When ordered Mg$_{0.4}$Zn$_{0.6}$O (space group R3m) (biaxial ε$_{∥}$ = -2.4%, (0001) plane) is calculated with PET-OMat-S (machine-learned potential), the volume is 12 Å³/atom.
We ran WC+SOC on α′-Ag$_{3}$In (space group Pm$\bar{3}$m) and found that its density of states within about 0.2 eV of the Fermi level is 0.300 states/eV per atom and its mean Fermi velocity is 12.29 10⁵ m/s.